DFT results

Crystal; Space group; Method; Computed band gap [eV]
ScInO3; #161; DFT-r2SCAN; 3.50
TiSnF6; P-1; DFT-HSE06; 3.84
KNa2PO4; #121; evGW0; 8.40
LaCoSi; #129; DFT-PBE; 0.00